* trigonal GaAlBAs3 [P3m1]: r²SCAN (remark: doubtful: two programs disagree under PBEsol) lattice thermal conductivity in the c direction at room temperature 23.85 W/(m K)
* trigonal Mg2CdO3 [P-3m1], biaxial ε_∥ = -0.8%, (10-10) plane: r²SCAN (remark: doubtful) lattice thermal conductivity in the c direction at room temperature 8.955 W/(m K)
* h-BN, biaxial ε_∥ = +2.4%, (0001) plane: r²SCAN+rVV10 (remark: doubtful: two programs disagree under rev-vdW-DF2) lattice thermal conductivity in the c direction at room temperature 11.03 W/(m K); vs experimental value: unstrained BN (hexagonal, P63/mmc): thermal conductivity = 3 W/(m K) (along c, approximate value)
* rhombohedral Zn5Se2Te3 [R3m]: r²SCAN (remark: doubtful) lattice thermal conductivity in the c direction at room temperature 7.285 W/(m K)
* Mg2Cd4ZnS7 [R3m]: r²SCAN (remark: doubtful) lattice thermal conductivity in the c direction at room temperature 6.276 W/(m K)
* chalcopyrite AgInTe2: PBEsol (remark: doubtful) lattice thermal conductivity in the c direction at room temperature 3.030 W/(m K); vs experimental value: thermal conductivity = 0.8 W/(m K) (chalcopyrite, polycrystal, total thermal conductivity)
* hexagonal NaBeAs [P-6m2]: r²SCAN lattice thermal conductivity in the c direction at room temperature 2.942 W/(m K)
* tetragonal Ag2HgGeTe4 [I-42m]: r²SCAN (remark: doubtful: two programs disagree under PBEsol) lattice thermal conductivity in the c direction at room temperature 0.786 W/(m K)
* CdI2-type HfS2, shear strain of +3% between the [1-100] and [11-20] directions: r²SCAN+D3(BJ) (remark: doubtful) lattice thermal conductivity in the c direction at room temperature 2.899 W/(m K)
* CuIn4AlTe8 [P-42m]: PBEsol (remark: doubtful) lattice thermal conductivity in the c direction at room temperature 1.821 W/(m K)
* tetragonal CuInTe2 [I-42d]: r²SCAN (remark: doubtful) lattice thermal conductivity in the c direction at room temperature 7.797 W/(m K); vs experimental value: thermal conductivity = 4.9 W/(m K) (chalcopyrite, 300 K)